DFT results

MnCo3B2(110) slab (No. 42), 5.4 Å film by HSE03 -> calculated band gap 0.00 eV
BeCdSn2P4 (No. 82) by DFT-HSE06 -> calculated band gap 1.65 eV
Hf2C (R-3m), (10-11) surface, 11.1 Å film by DFT-r2SCAN -> calculated band gap 0.00 eV
orthorhombic tungsten monoboride(100) slab, 7.9 Å film by DFT-PBEsol -> calculated band gap 0.00 eV; vs expt.: bulk WB (β, orthorhombic Bf CrB-type, Cmcm): band gap = 0 eV (metallic, no gap)
YNiP2(100) slab (No. 119), 3.8 Å film by DFT-PBEsol -> calculated band gap 0.00 eV
lead diselenide(110) slab (No. 205), 10.1 Å film by HSE12 -> calculated band gap 1.75 eV
RbAgHgTe2(100) slab (No. 12), 6.9 Å film by mBEEF -> calculated band gap 0.88 eV
PtTe (No. 131) by HISS+SOC (remark: doubtful) -> calculated band gap 0.50 eV; vs expt.: PtTe (orthorhombic): band gap = 0 eV (a metal, no gap)